Simulation summary

[PBEsol] orthorhombic Ga5As4P (Imm2): volume = 22 Å3/atom
[HSE06] monoclinic ZnSeF (C2), +0.8% biaxial strain in the (001) plane: volume = 23 Å3/atom